Computed values

compound & space group & system & theory & remark & result & expt. \\
\hline
VNiSi & F-43m, no. 216 & - & PET-OMat-S (machine-learned potential) & - & lowest optical phonon at the zone centre (negative if imaginary) 281.0 cm⁻¹ & - \\
ordered Ge$_{0.25}$Si$_{0.75}$ & P2/m, no. 10 & +2.4% (001) biaxial strain, out-of-plane dimension fixed & PET-MAD-S 1.6 (machine-learned potential) & - & lowest optical phonon at the zone centre (negative if imaginary) 90.91 cm⁻¹ & - \\
indium monosulfide (InS) & - & 2D sheet, -0.75% in-plane biaxial strain & PET-OMat-S (machine-learned potential) & - & lowest optical phonon at the zone centre (negative if imaginary) 30.65 cm⁻¹ & - \\
Ba$_{2}$ZrPbO$_{6}$ & Fm-3m, no. 225 & - & MACE-MPA-0+D3(BJ) (machine-learned potential) & - & lowest optical phonon at the zone centre (negative if imaginary) -112.8 cm⁻¹ & - \\
zinc-blende indium nitride & - & -1.6% isotropic strain within the (001) plane & GGA-PBE & - & lowest optical phonon at the zone centre (negative if imaginary) 438.1 cm⁻¹ & - \\
Cu$_{2}$ScGaO$_{4}$ & P-3m1, no. 164 & - & GGA-PBE & - & lowest optical phonon at the zone centre (negative if imaginary) 50.12 cm⁻¹; mean electronic relative permittivity 5.904; long-wavelength refractive index (mean over directions) 2.430 & - \\
1T-titanium diselenide & - & -1.6% isotropic strain within the (0001) plane & LDA & - & lowest optical phonon at the zone centre (negative if imaginary) 144.4 cm⁻¹ & - \\
molybdenum disulfide (MoS$_{2}$) & - & 2D sheet, ε$_{xx}$ = +3%, other strain components zero, x ∥ shortest lattice vector & non-SCC DFTB+LJ (tight binding) & - & lowest optical phonon at the zone centre (negative if imaginary) 477.4 cm⁻¹ & - \\
zinc-blende boron phosphide & - & under uniaxial strain of -1.5% in the [111] direction & GGA-PBEsol & - & lowest optical phonon at the zone centre (negative if imaginary) 815.5 cm⁻¹; mean electronic relative permittivity 9.310 & unstrained BP (F-43m): electronic permittivity = 7.8 (300 K) \\
Bi$_{2}$Te$_{2}$Se & - & 2D sheet, -1% in-plane biaxial strain & GGA-PBEsol & - & lowest optical phonon at the zone centre (negative if imaginary) 39.88 cm⁻¹ & - \\
α-MgCl2 & R-3m & at 4 GPa & MACE-MPA-0+D3(BJ) (machine-learned potential) & - & lowest optical phonon at the zone centre (negative if imaginary) 169.6 cm⁻¹ & - \\
anti-CdCl2-type cesium oxide & - & -2.25% (0001) biaxial strain, out-of-plane dimension fixed & r²SCAN & - & lowest optical phonon at the zone centre (negative if imaginary) 53.23 cm⁻¹ & - \\
PbHgSeTe & R3m, no. 160 & - & GGA-PBEsol & - & lowest optical phonon at the zone centre (negative if imaginary) 52.65 cm⁻¹ & - \\
Ta$_{2}$Mo & Fmmm, no. 69 & - & EAM (force field) & - & lowest optical phonon at the zone centre (negative if imaginary) 73.30 cm⁻¹ & - \\
TaCrH & Amm2, no. 38 & - & MACE-MPA-0 (machine-learned potential) & - & lowest optical phonon at the zone centre (negative if imaginary) 171.0 cm⁻¹ & - \\
ordered In$_{0.5}$Ga$_{0.5}$S & R3m, no. 160 & - & PBE+D3(BJ) & - & lowest optical phonon at the zone centre (negative if imaginary) 56.87 cm⁻¹ & - \\
AlBN2 & P3m1 & +2% biaxial strain in the (0001) plane, other dimensions held & GGA-PBEsol & - & lowest optical phonon at the zone centre (negative if imaginary) 301.1 cm⁻¹; mean electronic relative permittivity 4.976 & - \\
AlB2-type vanadium diboride & - & -3% isotropic strain within the (0001) plane & MACE-MPA-0 (machine-learned potential) & - & lowest optical phonon at the zone centre (negative if imaginary) 444.0 cm⁻¹ & - \\
h-BN & P63/mmc & +0.8% uniaxial strain along [11-20] & GFN1-xTB (tight binding) & - & lowest optical phonon at the zone centre (negative if imaginary) 18.25 cm⁻¹ & - \\
TlGaSb$_{2}$ & P4/mmm, no. 123 & - & GGA-PBEsol & - & lowest optical phonon at the zone centre (negative if imaginary) -30.24 cm⁻¹ & - \\
BiGa$_{2}$N$_{3}$ & Cm, no. 8 & - & PET-MAD-S 1.6 (machine-learned potential) & - & lowest optical phonon at the zone centre (negative if imaginary) 75.07 cm⁻¹ & - \\
Ruddlesden-Popper barium orthostannate & - & +1.5% isotropic strain within the (001) plane & GGA-PBEsol & - & lowest optical phonon at the zone centre (negative if imaginary) 84.79 cm⁻¹ & - \\
titanium dioxide (TiO$_{2}$) & Pnma, no. 62 & [100]–[010] shear strain: +2.25% & r²SCAN & - & lowest optical phonon at the zone centre (negative if imaginary) 30.19 cm⁻¹; mean electronic relative permittivity 3.998; long-wavelength refractive index (mean over directions) 2.000 & unstrained TiO2 (phase not stated): refractive index = 2.9 (at 488 nm, 298 K); unstrained TiO2 (rutile, P42/mnm): electronic permittivity = 7 (single crystal, direction not clearly stated) \\
Ca$_{3}$MnO$_{4}$ & P4/mmm, no. 123 & - & SevenNet-l3i5 (machine-learned potential) & not the ground state & lowest optical phonon at the zone centre (negative if imaginary) 79.06 cm⁻¹ & - \\